DFT results

PBE run on cuprite (Cu₂O), +3% biaxial strain in the (001) plane finished: total energy per atom referenced to zero strain = 3.700 meV per atom
PET-MAD-S 1.6 (machine-learned potential) run on smithsonite (ZnCO₃) in R3̄c, No. 167, +1.5% uniaxial strain along [1-100], other dimensions held finished: total energy per atom referenced to zero strain = 1.566 meV per atom, applied uniaxial stress (σ > 0 for tension) = 3.526 GPa
PBEsol run on RbMg₂AsSe in I4̄m2, No. 119 finished: calculated direct gap E_g,dir = 0.654 eV
PBEsol run on Sn₂GeC in P4̄m2, No. 115, -1% biaxial strain in the (001) plane (remark: doubtful) finished: electronic DOS in a window of about ±0.2 eV centered on the Fermi energy = 0.201 states/eV per atom
PET-OMat-S (machine-learned potential) run on Fe₂RuNiB₂ in Fmm2, No. 42 finished: lowest zone-centre optic mode frequency (negative when imaginary) = -115.5 cm-1
PBE run on GdPtHgZn in F4̄3m, No. 216 finished: cell volume per atom = 20.5 A^3/atom
GFN1-xTB (tight binding) run on GeSi₅ in C2/m, No. 12, -2% uniaxial strain along [010] finished: calculated energy gap = 0.34 eV
r2SCAN run on Tl₂CoVF₇ in Imma, No. 74 finished: maximum local spin moment = 2.790 μ_B
SevenNet-l3i5 (machine-learned potential) run on BaPbZr₂O₆ in Pmm2, No. 25 (remark: without LO-TO splitting) finished: maximum zone-center phonon frequency (no LO-TO splitting) = 671 cm-1
r2SCAN run on GeSb2Se2Te2 in R-3m, +1.5% biaxial strain in the (0001) plane finished: electronic DOS in a window of about ±0.2 eV centered on the Fermi energy = 0.113 states/eV per atom, total energy per atom referenced to zero strain = 2.997 meV per atom, mean in-plane stress σ_∥ (positive = tensile) = 1.187 GPa
PBE0 run on Na2ZnHfO4 in C2/m finished: calculated energy gap = 5.40 eV
MACE-MPA-0+D3(BJ) (machine-learned potential) run on BAlN₂ in P4̄m2, No. 115 finished: E_f = -1.12 eV per atom